Calculated properties

When Cl substituting for N in V3Ga2N (P4132) (1 in 4) is calculated with mBEEF (remark: doubtful: it includes the strain energy of another functional's geometry), the ΔE_sub is 3.6 eV.
We ran SG4 on a neutral Al-on-Ga antisite (AlGa) (next to 4 N) in Al6Ga2N7P (P3m1, #156) (48-atom supercell) and found that its D(E) averaged from about 0.4 eV below to about 0.4 eV above E_F is 0.068 states/eV per atom.
We ran r2SCAN+SOC on PdSrSb (I4_1md, #109) and found that its D(E) averaged from about 0.2 eV below to about 0.2 eV above E_F is 0.403 states/eV per atom.
When Fe3MnHf4 (P4/mmm, #123) is calculated with DFT-r2SCAN, the minimum optical phonon frequency ω_min at the Γ point (imaginary modes negative) is 58.66 cm⁻¹.
When ordered Sr0.75Ca0.25O (Pm-3m, #221) is calculated with HSE12, the average electron effective mass is 0.51 m_0.
When a neutral O vacancy (VO) (3-fold site) in Ti4MgO8 (I-4m2, #119) (26 atoms per supercell, pure elements as reference) is calculated with DFT-r2SCAN, the ΔE_f is 6.0 eV.
We ran r2SCAN+SOC on the (100) surface of Ag2Sn (I4/mmm) (9.1 Å film) and found that its D(E) averaged from about 0.2 eV below to about 0.2 eV above E_F is 0.304 states/eV per atom.
When the Ga2Pt2ScCa(11-20) surface (P-3m1, #164) (film 4.4 angstroms in thickness) is calculated with HSE12s, the workfunction is 4.0 eV.
We ran DFT (LDA) on a neutral H vacancy (1-fold site) in K3PdH5 (P4/mbm) (36-atom cell, from the pure elements) (remark: doubtful: it includes the strain energy of another functional's geometry) and found that its ΔE_f is 1.5 eV.
We ran OFR2 on an atomically thin sheet of Au2SnF8 (P-1, #2) (1-layer-thick film) and found that its valence band maximum below the vacuum level is 8.7 eV.
We ran DFT-r2SCAN on IrCa2O4 (Cmmm, #65) and found that its unit-cell edge length a is 6.764 Å, its lattice parameter b is 9.109 Å and its c lattice constant is 3.243 Å.
When a Re-on-Cu substitution (ReCu) in cuprous oxide (Cu2O) (Pn-3m, #224) (substitution level 1/16) is calculated with DFT (LDA) (remark: doubtful: it includes the strain energy of another functional's geometry), the ΔE_sub is 3.6 eV.